First-principles data

According to r²SCAN+rVV10, Si(111):Cl (one Cl atop each top-layer Si atom) at an added Cl coverage of 10.4 per nm² (1.15 nm² cell) (remark: a rebuilt layer, which a real surface needn't reach; this method missed its lab check on level shifts) has a valence band maximum of the slab's upper half relative to vacuum of -6.10 eV and a CBM of the slab's upper half vs. vacuum of -4.95 eV.
According to a collision-limit estimate on ωB97M-V//PBE0-D3(BJ), the gas-phase reaction BMeF2 → BF2 + Me (remark: not checked against measurements) has a log10 of an upper bound on the high-pressure rate constant in s⁻¹ at 200 °C of -33.5, a log10 of an upper bound on the high-pressure rate constant in s⁻¹ at 300 °C of -24.5 and a log10 of an upper bound on the high-pressure rate constant in s⁻¹ at 400 °C of -18.1.
At the r2SCAN level, Ni at the Σ3 (112)[1-10] symmetric tilt grain boundary in bcc Mo (one solute atom per 0.73 nm²) (remark: not checked against measurements) shows a solute segregation energy at the fracture surface, lowest-energy site of both surfaces, relative to a substitutional site in bulk Mo (negative means attraction to the surface) of -1.06 eV.
According to r²SCAN on HSE06 geometries, C on Si's site next to interstitial H in zinc-blende SiGe (F-43m) (an ordered alloy, charge 0, spin 1/2, about C3v symmetry, nucleus: Ge with 1 H at 2.16 Å and 3 Si at 2.35 Å, with the most spin) (remark: the isotropic part lacks core polarization) has an a_iso(⁷³Ge) of -40.7 MHz and a ⁷³Ge dipolar hyperfine constant T (A∥ = a_iso + 2T) of -26.7 MHz.
At the transition-state theory on optB88-vdW//r²SCAN+rVV10 level, the reaction Hf(OtBu)4 → C16H35HfO4* + H* (by C-H scission; Hf(OtBu)4 = tetrakis(tert-butoxo)hafnium) at a full inhibitor layer of butanal (bound by butanal → C4H7O* + ½ H2; 3.8 per nm²), less one molecule per cell, on bare Ru(0001) (1.57 nm² cell, gas at 10 Pa) (remark: not checked against measurements; assumes that the H is carried off; with estimated vibrations) shows a log10 of the net rate per site in s⁻¹ at 150 °C, for this reaction in the absence of competing ones of -0.9, a log10 of the net rate per site in s⁻¹ at 250 °C, for this reaction in the absence of competing ones of -1.3 and a log10 of the net rate per site in s⁻¹ at 350 °C, for this reaction in the absence of competing ones of -2.0.
At the r2SCAN level, Mg substituting for Ag at the unstable stacking fault for 1/6[11-2] slip on (111) in Ag (Fm-3m, no. 225) (remark: not checked against measurements) shows a ΔE_seg (site adjacent to the fault plane, nearest position, negative = segregation favored) of -0.003 eV and a Δγ per 1% of sites (dilute random solution estimate) of 0.1 mJ/m².
At the binary-encounter-Bethe (BEB) theory on Hartree-Fock orbitals with an ωB97M-V threshold level, gaseous SbOF2 (name: difluorooxoantimony) (remark: not checked against measurements) shows a k_iz (Maxwellian, T_e = 2 eV) of 3.8e-17 m³/s, a k_iz (Maxwellian, T_e = 3 eV) of 4.6e-16 m³/s, a k_iz (Maxwellian, T_e = 5 eV) of 4.2e-15 m³/s and a k_iz (Maxwellian, T_e = 10 eV) of 3e-14 m³/s.
At the rev-vdW-DF2 level, MoO2N adsorbed on Mo/N-terminated β-Mo2N(001) (remark: this method missed its lab check) shows a formation energy relative to Mo(s), NH3(g), H2O(g) and H2(g) of -2.01 eV.
At the r²SCAN on r²SCAN+rVV10 geometries level, the reaction Si-O + HBr → Si-Br + H-O of one molecule with one Si-O bond in SiO2 in the amorphous state (at one 1.62 Å bond picked as typical, with the attacked Si bonded to 4 O, and the leaving O to 2 Si at an angle of 128° to the bond) (remark: barely checked against measurements; a learned potential made the glass; probably about 0.2 eV too low, to judge by coupled cluster on molecules) shows an energy of the transition state with respect to the separated reactants (free molecule and glass) of 1.94 eV and a ΔE‡ relative to the molecule's lowest minimum beside the bond of 0.96 eV.
According to ωB97M(2)//PBE0-D3(BJ), the gas-phase reaction Co(EtCp)2 + HF → Co(EtCp)F + EtCpH (remark: not checked against measurements; far from the other functionals; a ground state's spin is unsure) has a reaction enthalpy at 298 K of 201.2 kJ mol⁻¹.
According to r²SCAN ΔSCF on r²SCAN+rVV10 geometries, an F atom (bonded to Mo; F-Mo 1.83 Å; one of 2 alike) of intact adsorbed MoF6 on clean Cu(111) surface (coverage 1.14 per nm²) (remark: its lab check passed, but had no case like this; a charge-transfer final state, so the main line may lie higher) has a BE(F 1s) relative to the Fermi edge with single-line experimental calibration of 683.46 eV.
According to r²SCAN-D4//ωB97X-D3(BJ), the gas-phase dissociative ionization e⁻ + SiCl(NMe2) → SiCl + NMe2⁺ + 2 e⁻ (remark: not checked against measurements; a ground state's spin is unsure; the ion is taken intact, though it has a lower isomer) has a reaction threshold energy from thermochemistry at 0 K of 12.42 eV.
According to r2SCAN, interstitial Mo in rutile TiO2 (P42/mnm) (remark: the guest may have taken a host atom's site; this charge state isn't settled) has a nearest-neighbour distance d_NN of Mo (neighbour: O), charge +5 of 1.79 Å.
According to PBEsol, nitrogen on the oxygen site in α-Al2O3 (R-3c, no. 167) (charge -1) has an on-site force constant of N along the softest direction of 15.3 eV/Å², an on-site force constant of N along the intermediate principal axis of 29.2 eV/Å² and a largest eigenvalue of the on-site force-constant matrix of N of 36.7 eV/Å².
According to rev-vdW-DF2, the CHCHC(CHC)CHC* + O* → CCHC(CHC)CHC* + OH* step on the (0001) surface of Co has a breaking C-H bond distance at the TS of 1.42 Å, a transition-state H–O distance for the bond being formed of 1.26 Å, a rigid-slab imaginary frequency at the first-order saddle point, given as a positive number of 1551 cm⁻¹, a net adsorbate charge at the transition state from Bader analysis of -2.29 e and an E_ZPE(TS) − E_ZPE(IS) of -0.14 eV.
At the HSE06 on r²SCAN geometries level, an O atom (bonded to 2 In and 1 Zn; 3.71 Å from the defect) at interstitial H (charge -1; as H on metal; nearest metals Zn at 1.8 Å, In at 1.9 Å, Zn at 2.5 Å, Ga at 2.8 Å and In at 3.1 Å) in InGaZnO4 (amorphous, low density, 5.53 g/cm³) (remark: such values missed their lab check; a learned potential made the glass; usually not the lowest form at this charge) shows a ¹⁷O quadrupole coupling constant (C_Q) of 4.14 MHz.
At the r2SCAN level, an O atom (bonded to 1 In and 3 Zn at 1.95 to 2.25 Å) in amorphous phase of In-Ga-Zn-O with 3:1:2 cation stoichiometry (defect-free, quenched sample 1) (remark: such values missed their lab check; a learned potential made the glass) shows a ¹⁷O quadrupole coupling constant (C_Q) of 1.51 MHz and an EFG asymmetry parameter η of 0.89.
According to CCSD(T)//ωB97X-D3(BJ), the gas-phase dissociative electron attachment e⁻ + SiF3(NHMe) → SiF3 + NHMe⁻ (remark: not checked against measurements) has a reaction threshold energy from thermochemistry at 0 K of 4.41 eV.
According to harmonic transition-state theory on r²SCAN+rVV10//rev-vdW-DF2, the elementary step Al(CH3)3Br* + TiBr3* → Al(CH3)2Br* + Ti(CH3)Br3* on Al-terminated Al3Ti(110) (remark: the same calculation in rev-vdW-DF2 missed its lab check on barriers; an adsorbate has partly split; may include the slab's own magnetism; close to its periodic image, so may depend on the cell's size; the saddle is only one stage's, and another may be higher; DFT didn't follow the whole path) has a log10 of the reverse rate constant in s⁻¹ at 300 °C, per site at unit coverages of 6.5.
According to RPBE//r²SCAN+rVV10, the etch step *AlBr + *Br → AlBr2(g) (the Al is an adatom, and takes Br from the terrace) on Al(111) with 3.6 Br per nm² on its terrace (1.10 nm² cell) (remark: not checked against measurements; another form of the site takes a further ligand with no barrier) has a ΔE_r for forming the adsorbed products, before they desorb of -0.36 eV.
According to r²SCAN+rVV10//rev-vdW-DF2, CHCCHCC(ads) on IrAl(110) with Al/Ir termination (remark: the same calculation in rev-vdW-DF2 missed its lab check) has a formation energy with CH4(g) and H2(g) as reference states of 7.59 eV.
According to DD-r²SCAN, a vacancy of Al next to interstitial H in wurtzite AlN (P63mc) (in its lowest form at each charge) (remark: not checked against measurements) has a relaxation volume in charge state -1 with the Fermi level at the valence band maximum of 3.2 Å³, a relaxation volume in charge state -1 with the Fermi level at the conduction band minimum of -3.8 Å³, a linear strain dependence of the formation energy under in-plane biaxial tension on (001), defect charge -1, Fermi level pinned at the valence band edge of -208 meV/%, a rate of change of the formation energy with uniaxial-stress tensile strain along [100], q = -1, Fermi energy at the valence band edge, lowest value over orientations of -85 meV/% and a maximum strain derivative of the defect formation energy over orientations, uniaxial tension along [100], charge state -1, Fermi level at the VBM of -69 meV/%.
At the PBEsol ΔSCF on r²SCAN+rVV10 geometries level, a Si atom (bonded to 3 H and N, and to O of the surface) of intact adsorbed SiH3(NiPr2) on bare MgO(100) (coverage 0.71 per nm²) (remark: not checked against measurements) shows a Si 2p3/2 core-level shift with respect to gaseous SiH3(NiPr2) (its Si bound to 3 H and N) of -1.36 eV.
According to ωB97X-D3(BJ), gaseous Hf(NMe2)3(OMe) (name: tris(dimethylamido)(methoxo)hafnium) has a Hirshfeld charge of the hafnium atom of 0.73 e, a Hirshfeld fragment charge of each dimethylamide ligand of -0.16 e and a methoxy group Hirshfeld charge q(OMe) of -0.24 e.